DFT results

## SrAu₄In₅ (C2/m)
r2SCAN meta-GGA results
width of the hyperbolic frequency range: 0.00 eV
absorptive part ε2 of the interband dielectric function averaged from 800 to 2500 nm: 47

## InGa6Sn (Amm2)
r2SCAN meta-GGA results
n(Ga 4p) per atom summed over filled states: 1.9
EF-referenced center of mass of the occupied Ga 4p partial DOS: -3.82 eV
n(Sn 5s) per atom summed over filled states: 1.3
EF-referenced center of mass of the occupied Sn 5s partial DOS: -6.94 eV
n(Sn 5p) per atom summed over filled states: 2.3
EF-referenced center of mass of the occupied Sn 5p partial DOS: -3.48 eV

## Cu₂AuAlS₄ (I4̄2m)
r2SCAN meta-GGA results
volume per atom: 19.0 Å3/atom

## RbLuHgTe₃ (Cmcm)
r²SCAN+rVV10 results
shortest Hg–Te bond length: 2.77 angstrom
shortest Lu–Te bond length: 3.06 angstrom
shortest Rb–Te bond length: 3.68 angstrom